DFT results

When rhombohedral LuSeF (R-3m) is calculated with HSE06@PBE, the calculated smallest direct gap is 3.635 eV.